Computed values

Cr₃MnRh₄ (space group I4/mmm) was studied in DFT (r2SCAN), where its largest sphere-integrated spin magnetic moment equals 3.70 Bohr magnetons.

Within r²SCAN+U, CaCuTeO₅ (space group C2/c) is found to have a largest sphere-integrated spin magnetic moment of 0.71 Bohr magnetons.

Within r²SCAN+U, CaCo(AsO₄)F (space group C2/c) is found to have a largest sphere-integrated spin magnetic moment of 2.59 Bohr magnetons and a min E(other magnetic orders) − min E(altermagnetic orders) of -1.9 meV per magnetic atom.

Within r²SCAN+U+rVV10, CsKCo₂Br₈ (space group P1̄) is found to have a largest sphere-integrated spin magnetic moment of 2.79 Bohr magnetons.

Within DFT (r2SCAN), Ti4CoIr3 (space group I4/mmm) is found to have a largest sphere-integrated spin magnetic moment of 1.74 Bohr magnetons.

Within DFT (r2SCAN), Fe₂Co₄Ge₂C (space group I4/mmm) is found to have a largest sphere-integrated spin magnetic moment of 2.60 Bohr magnetons and a min E(other magnetic orders) − min E(altermagnetic orders) of -171 meV per magnetic atom.

AgPdCl6 (space group C2/c) was studied in r²SCAN+rVV10, where its largest sphere-integrated spin magnetic moment equals 0.36 Bohr magnetons.

Within DFT (r2SCAN), NiAuS2 (space group P63/mmc) is found to have a largest sphere-integrated spin magnetic moment of 0.78 Bohr magnetons, an average spin splitting in the highest 1 eV of occupied states of 0.013 eV, an average spin splitting in the lowest 1 eV of unoccupied states of 0.010 eV, a largest transport spin polarization of 0.0 % and a min E(other magnetic orders) − min E(altermagnetic orders) of -4.3 meV per magnetic atom.

Within DFT (r2SCAN), FeZn₂Al (space group I4̄m2) is found to have a largest sphere-integrated spin magnetic moment of 2.28 Bohr magnetons.

ZnMnSnO₄ (space group Imma) was studied in r²SCAN+U, where its largest sphere-integrated spin magnetic moment equals 4.22 Bohr magnetons and its min E(other magnetic orders) − min E(altermagnetic orders) equals -3.8 meV per magnetic atom.

CuCrF5 (space group C2/c) was studied in r²SCAN+U, where its largest sphere-integrated spin magnetic moment equals 2.40 Bohr magnetons and its min E(other magnetic orders) − min E(altermagnetic orders) equals -6.6 meV per magnetic atom.

Within DFT (r2SCAN), Sr₂MnIr₃Ge₄ (space group P4̄m2) is found to have a largest sphere-integrated spin magnetic moment of 3.61 Bohr magnetons.

Within DFT (r2SCAN), Ni₂Pt₆B (space group Fm3̄m) is found to have a largest sphere-integrated spin magnetic moment of 1.18 Bohr magnetons.

Within r²SCAN+U, CaLa₂MnO₆ (space group R3̄) is found to have a largest sphere-integrated spin magnetic moment of 2.61 Bohr magnetons.

UIr2Si2 (space group I4/mmm) was studied in DFT (r2SCAN), where its largest sphere-integrated spin magnetic moment equals 2.30 Bohr magnetons. Experiment gives UIr2Si2 (CaBe2Ge2 type, P4/nmm) an ordered moment of 0.1 μB (for U, neutron diffraction).

Within DFT (r2SCAN), FePt₆Zn₅ (space group Immm) is found to have a largest sphere-integrated spin magnetic moment of 3.44 Bohr magnetons.

Within DFT (r2SCAN), LiAc2RuO6 (space group C2/m) is found to have a largest sphere-integrated spin magnetic moment of 1.55 Bohr magnetons.

Within DFT (r2SCAN), ScCo₄Ga₈ (space group I4/mmm) is found to have a largest sphere-integrated spin magnetic moment of 0.75 Bohr magnetons and a min E(other magnetic orders) − min E(altermagnetic orders) of -4.0 meV per magnetic atom.

RbTlFe₂Cl₈ (space group C2/m) was studied in r²SCAN+U+rVV10, where its largest sphere-integrated spin magnetic moment equals 3.90 Bohr magnetons.

CrAuAl₂ (space group P4/mmm) was studied in DFT (r2SCAN), where its largest sphere-integrated spin magnetic moment equals 3.01 Bohr magnetons.

Within r²SCAN+U, Co₂TeO₃ (space group C2/c) is found to have a largest sphere-integrated spin magnetic moment of 2.44 Bohr magnetons and a min E(other magnetic orders) − min E(altermagnetic orders) of -4.2 meV per magnetic atom.

Within r²SCAN+U, LiCoPaO₄ (space group Imma) is found to have a largest sphere-integrated spin magnetic moment of 2.60 Bohr magnetons and a min E(other magnetic orders) − min E(altermagnetic orders) of -2.0 meV per magnetic atom.

Ba₂MnO₄ (space group Pna2₁) was studied in r²SCAN+U, where its largest sphere-integrated spin magnetic moment equals 2.33 Bohr magnetons, its average spin splitting in the highest 1 eV of occupied states equals 0.022 eV and its average spin splitting in the lowest 1 eV of unoccupied states equals 0.008 eV.

Within DFT (r2SCAN), Sc4Co4Ge7 (space group I4/mmm) is found to have a largest sphere-integrated spin magnetic moment of 0.77 Bohr magnetons and a min E(other magnetic orders) − min E(altermagnetic orders) of -8.5 meV per magnetic atom.

LuCoGe (space group Pnma) was studied in DFT (r2SCAN), where its largest sphere-integrated spin magnetic moment equals 1.12 Bohr magnetons and its min E(other magnetic orders) − min E(altermagnetic orders) equals -6.0 meV per magnetic atom.

Y₃MnPt₁₂ (space group P4/mmm) was studied in DFT (r2SCAN), where its largest sphere-integrated spin magnetic moment equals 4.18 Bohr magnetons.

Within r²SCAN+U, Ti₆O₇ (space group P1̄) is found to have a largest sphere-integrated spin magnetic moment of 0.54 Bohr magnetons.

Within r²SCAN+rVV10, Cm₄BCl₅ (space group C2/m) is found to have a largest sphere-integrated spin magnetic moment of 6.69 Bohr magnetons.

Within r²SCAN+U, CaIn₂CrF₆ (space group Pmmn) is found to have a largest sphere-integrated spin magnetic moment of 3.06 Bohr magnetons.

V₅Ru₆Si (space group P2/m) was studied in DFT (r2SCAN), where its largest sphere-integrated spin magnetic moment equals 0.70 Bohr magnetons.

Within r²SCAN+U+rVV10, MnIn₂Cl₄ (space group Pbam) is found to have a largest sphere-integrated spin magnetic moment of 4.47 Bohr magnetons, an average spin splitting in the highest 1 eV of occupied states of 0.013 eV, an average spin splitting in the lowest 1 eV of unoccupied states of 0.012 eV and a min E(other magnetic orders) − min E(altermagnetic orders) of 0.4 meV per magnetic atom.

Within DFT (r2SCAN), Y₂MnNi₃As₄ (space group P4̄m2) is found to have a largest sphere-integrated spin magnetic moment of 3.52 Bohr magnetons.